Calculated properties

gallium(III) phosphide, Ge$_\text{P}$, charge 0, spin 1/2, about C1 symmetry, nucleus: P with 4 Ga at 2.36 to 2.39 Å, 3.8 Å from the atom with the most spin; HSE06 hybrid DFT (remark: sensitive to the k-mesh; the isotropic part lacks core polarization); eigenvalue of A(³¹P) closest to zero: 12.8 MHz; median-magnitude eigenvalue of A(³¹P): 13.9 MHz; ³¹P principal hyperfine coupling constant (largest in magnitude): 82.1 MHz